Within r²SCAN+rVV10, the reaction Si-H* + BCl3 → Si-BCl2* + HCl (ligand exchange on a hydrogen-ended surface) on H-terminated Si0.5Ge0.5(100)-(2×1) with one H per dimer atom (1.22 nm² slab cell) (remark: not checked against measurements; one random arrangement of the alloy) is found to have an E_a (relative to the adsorbed state) of 1.44 eV, an apparent barrier referenced to separated reactants of 1.16 eV, an E_a,rev (from adsorbed products) of 0.78 eV and an energetic span of the reaction path, desorption included (largest rise from any state to a later one) of 1.44 eV.
Within rev-vdW-DF2//r²SCAN+rVV10, the reaction pyrrole → C4H4N* + H* (by C-H scission) on bare Cu(111) surface (lateral cell area: 0.88 nm²) (remark: r2SCAN+rVV10 missed its lab check on barriers) is found to have an activation energy E_a referenced to the adsorbed state of 1.43 eV and a transition-state energy referenced to the reactants at infinite separation of 0.79 eV.
Within HSE06-D3(BJ)//r²SCAN+rVV10, the etch step H2O2(g) → H2O (near the surface, with no covalent bond to it) + O (on the site's own Si and its neighbour Si), with the surface's Si-Si (the named bond) parted (the first reaction of H2O2 near the Si-Si dimer bond of (*O)(*Si)(*SiH)SiH; O inserted in one of its back bonds) on silicon (100)-(2×1) with a single hydrogen on each dimer atom (lateral cell area of 1.18 nm²) (remark: r2SCAN+rVV10 missed its lab check on barriers; another bond may react more easily) is found to have an activation energy E_a, referenced to the adsorbed state of 0.90 eV, an energy of the TS referenced to the separated reactants of 0.59 eV, a reverse barrier of 6.24 eV and an effective activation energy E_a,eff (largest uphill climb from any state to a later one) of 0.90 eV.
Within r²SCAN+rVV10, the reaction Si-H + H2 → Si-H + H2 of one molecule with one Si-H bond in amorphous silicon nitride with 20 at.% incorporated H (SiN:H, simulated as Si44N62H26) (for the bond with the lowest-lying transition state identified) (remark: barely checked against measurements; the glass is a bond-switching model; probably about 0.2 eV too low, to judge by coupled cluster on molecules) is found to have an energy barrier relative to the most stable pre-reaction complex at the bond of 1.86 eV.
The reaction Al-O + H2O → Al-OH + H-O of one molecule with one Al-O bond in a-Al2O3 (one bond chosen as representative, 1.78 Å long, coordination 5 O at the attacked Al and 3 Al at the leaving O, angles to the bond at that O 129° and 136°) was studied in PBE0-D3(BJ) on r²SCAN+rVV10 geometries (remark: barely checked against measurements; a learned potential made the glass; other bonds change too; probably about 0.2 eV too low, to judge by coupled cluster on molecules; the search is unsure in glasses with a metal; includes the molecule's move from another atom, where it may react more easily; the attacked bond doesn't fully break; a higher saddle may lie on the way), where its energy barrier relative to the most stable pre-reaction complex at the bond equals 1.42 eV.
Within r²SCAN+rVV10, the reaction Hf(NEtMe)4 → Hf(NEtMe)3* + NEtMe* (Hf(NEtMe)4 = tetrakis(ethylmethylamido)hafnium) on bare Pt(111) (1.07 nm² cell) (remark: this method missed its lab check on barriers; crowded by its periodic images; its electronic state is in doubt; the saddle may be that of another motion) is found to have an activation energy E_a referenced to the adsorbed state of 0.67 eV and a transition-state energy referenced to the reactants at infinite separation of -3.54 eV.
Within r²SCAN+rVV10, the reaction O-H* + SiMe2(nBu)(NMe2) → O-SiMe2(nBu)* + HNMe2 (SiMe2(nBu)(NMe2) = butyl(dimethylamino)dimethylsilane) on amorphous SiO2 with 4.1 OH per nm² (1.45 nm² cell) (remark: this method missed its lab check on barriers; one patch of a glass that a learned potential made; the slab has a lower form) is found to have an activation energy E_a referenced to the adsorbed state of 0.55 eV and a transition-state energy referenced to the reactants at infinite separation of -0.66 eV.
Within rev-vdW-DF2//r²SCAN+rVV10, the reaction O-H* + RuO4 → O* and (RuO4·H)* on TiN(111) terminated by a full O overlayer where the next N plane would sit, with one H per three O (lateral cell area: 0.93 nm²) (remark: r2SCAN+rVV10 missed its lab check on barriers; includes a rearrangement of the surface) is found to have an activation energy E_a referenced to the adsorbed state of 0.09 eV.